Simulation summary

Formula, System, Functional, Remark, Bader charge on Ir in the ground state [e], "Bader atomic charge q(Ir) in the core-hole final state, hole charge counted [e]"
"Ir(111), with a quarter layer of O in fcc hollows (2×2)", "surface Ir atom (bonded to O and 9 Ir, and to Ga of the adsorbate; 1.2 Å below the adsorbate-free surface's top heavy atom; one of 3 alike) beside reacted GaMe3 (split into CH3Ga (on Ir) and 2 × CH3 (on Ir)), coverage 0.98 per nm²", r2SCAN on r2SCAN+rVV10 geometries, other products may be lower, 0.06, -0.09